[HSE06+D3(BJ)] Ti2AsPSe8 in C2/m, No. 12 (remark: doubtful: it includes the strain energy of another functional's geometry): energy of mixing from TiAsSe4 and TiPSe4 in the P2/m structure = 2.134 meV/atom